Computed values

Ti4Cr (I4/m), +1.5% biaxial strain in the (001) plane by DFT (r2SCAN) → computed bandgap 0.00 eV
Nb2V2CN (#156) by BEEF-vdW → computed bandgap 0.00 eV
AlB2-type ScB2 (P6/mmm) by hybrid DFT (HSE06) → computed bandgap 0.00 eV; vs lab value: band gap = 0 eV (a metal, no gap)
barium lanthanum vanadium oxide Ba2LaVO6 (#225) by DSH → computed bandgap 3.85 eV
In2Ga4AlP7 (Imm2) by HISS → computed bandgap 2.35 eV
potassium tantalum oxide KTaO3 (#65) by hybrid DFT (HSE06) → computed bandgap 3.16 eV; vs lab value: KTaO3 (perovskite, Pm-3m): band gap = 3.6 eV
HfV2Mo3 (Cmmm) by optB86b-vdW → computed bandgap 0.00 eV
InGaAsSb (#156), (11-20) biaxial strain, ε = -0.75% by DFT (r2SCAN) → computed bandgap 0.00 eV
HfTlS2Cl (#11), under uniaxial strain of +3% in the [010] direction, other dimensions fixed by hybrid DFT (HSE06) → computed bandgap 2.27 eV
yttrium thallium indium chloride YTl2InCl6 (#146) by hybrid DFT (HSE06) → computed bandgap 4.46 eV
Lu2S2BrI (#25) by HSE06+D3 → computed bandgap 3.62 eV
Ba4SrTe5 (I4/mmm) by DD-RSH-CAM → computed bandgap 2.71 eV
ordered Sn0.6Si0.3Ge0.1 (#160), under 6 GPa pressure by hybrid DFT (HSE06) → computed bandgap 0.33 eV
Sn2GePb5 (Cmm2) by hybrid DFT (HSE06) → computed bandgap 0.00 eV
double perovskite Ba2CdWO6 (Fm-3m) by QSGW → computed bandgap 5.63 eV
yttrium zirconium nitride YZrN2 (#166) by hybrid DFT (HSE06) → computed bandgap 0.00 eV
AsSb3STe5 (#160) by DD-r2SCANH → computed bandgap 0.51 eV
LiNi7 intermetallic (#225) by LDA (VWN) → computed bandgap 0.00 eV
SrSiSO6 (#149) by PBEsol+D3(BJ) → computed bandgap 4.36 eV
ordered MgSe0.5Te0.5 (#123), shear strain of +3.38% between the [100] and [001] directions by hybrid DFT (HSE06) → computed bandgap 1.26 eV
Cd3Zn3S2Se4 (P3m1) by B3LYP → computed bandgap 1.91 eV
HgCd3SeTe3 (#160) by LDA (VWN) → computed bandgap 0.00 eV
sodium cadmium gallium oxide NaCd2GaO4 (#121) by DFT (PBEsol) → computed bandgap 0.96 eV
MgRuPdIn intermetallic (#216), (111) biaxial strain, ε = -2.4% by DFT (r2SCAN) → computed bandgap 0.00 eV
CuAgCdSnS2Se2 (P1) by hybrid DFT (HSE06) → computed bandgap 0.96 eV
Fe3N2 (I4/mmm) by hybrid DFT (HSE06) (remark: not the ground state) → computed bandgap 0.00 eV
mercury tin sulfide HgSnS (#156) by MS0 → computed bandgap 0.22 eV
strontium carbide SrC2 (#136) by hybrid DFT (HSE06) → computed bandgap 3.23 eV
Mg2AuZn3 intermetallic (#166) by DFT-LDA → computed bandgap 0.00 eV
ordered Hf0.75Ti0.25Ir (#44) by hybrid DFT (HSE06) → computed bandgap 0.00 eV
Hg3As2I2 (#12) by r2SCAN+D3(BJ) → computed bandgap 0.00 eV
AlGa2B2P5 (#160) by SCAN+rVV10 → computed bandgap 0.91 eV